Calculated properties

Calculations on AcZnGa3 [#107] with r2SCAN+rVV10 yield an elongation of the equilibrium shape of 1.17, a flatness of the equilibrium shape of 1, a mean surface energy of the equilibrium shape of 1.11 J/m², a formation energy of a 5 nm particle of -0.388 eV per atom, a sphericity of the equilibrium shape of 0.93 and a share of the equilibrium shape on {001} of 0.5 %.
With r²SCAN, we obtain for a (001)-oriented Os5ZnSi4 surface [#123] an adsorption energy of whole N2 in r2SCAN of -1.23 eV.
Calculations on the (120) surface of BaLaAlO4 [P212121] with r²SCAN yield an ionization energy of 5.4 eV.
Calculations on RbHf2(AsO4)3 [#167] with evGW0 yield a calculated band gap of 7.8 eV.
With r²SCAN, we obtain for Mg2Ti5C3 [R-3m] a surface energy of the lowest termination of the easiest face at the C-rich limit of 0.88 J/m² and a work function of the lowest termination of the easiest face at the C-rich limit of 4.24 eV.
Calculations on a (20-1)-oriented Y4Mg3Co2 surface [#10] with r2SCAN+rVV10 yield a surface energy of 1.1 J/m².
Calculations on a (011)-oriented strontium metaphosphate surface [#14] with r²SCAN yield a surface energy of 0.7 J/m².
Calculations on Cu2InGaTe4 [#82] with HSE06 yield a volume of 29 Å³ per atom.
With r²SCAN, we obtain for Ag2MgSiSe4 [#121] a density of 4.82 g/cm³, an energy above competing phases of 39 meV/atom and a cohesive energy of 3.38 eV/atom.
With a hydrogen-like model (on r2SCAN's band mass), we obtain for interstitial beryllium (Be(i)) in orthorhombic calcium titanium oxide (remark: a hydrogen-like estimate) a defect's donor level, below the conduction-band bottom of 0.00 eV and a defect's deepest level, from the nearer band edge of 0.00 eV.
Calculations on CuC3N3H4Cl [#2] with DD-r2SCANH with spin-orbit coupling yield an excess of the least direct gap over the band gap by DD-r2SCANH of 0.06 eV.
Calculations on Ga2TeS [#187] with r2SCAN+rVV10 yield a shear modulus of 20 GPa and a Young's modulus of 48 GPa.
Calculations on Cs2SnAs2Se9 [#4] with r2SCAN+rVV10 yield a bulk modulus of 15 GPa.
With r2SCAN+rVV10, we obtain for the (20-21) surface of K2UF6 [P-62m] (remark: may be polar) a surface energy of 0.6 J/m².
With r²SCAN, we obtain for NiGaSn [#139] a bulk modulus of 101 GPa.
With r²SCAN, we obtain for a (001)-oriented SrCu4Au8 surface [#139] a work function of 4.3 eV.
With r²SCAN, we obtain for Sc11Ga20MoO48 [P1] a magnetic moment of 0.0 μB per atom.
Calculations on the (103) surface of Ca3YIn4 [P4/mmm] with r²SCAN yield a work function of 3.4 eV.
Calculations on the (20-21) surface of HoCuIn [P-62m] with r²SCAN yield a surface energy of 1.3 J/m².
With HSE06, we obtain for Li3ScO3 [#148] a calculated band gap of 6.5 eV.
Calculations on α-lanthanum metaborate with HSE06 (remark: without LO-TO splitting) yield a highest zone-center phonon of 1433 cm⁻¹.
With r2SCAN+U, we obtain for Mg8V5O16 [#1] (remark: the magnetic order is undecided) a largest atomic moment of 1.50 μB, a magnetisation of 0.00 T and a lead of parallel spins over the best other order of -27 meV per magnetic atom.
Calculations on Pr4Al3Si [#25] with r²SCAN yield a density of 5.04 g/cm³, an energy above competing phases of 23 meV/atom and a states at Fermi level of 0.63 per eV per atom.
Calculations on AgCd2AlS4 [#121] with r2SCANh yield a calculated band gap of 2.5 eV.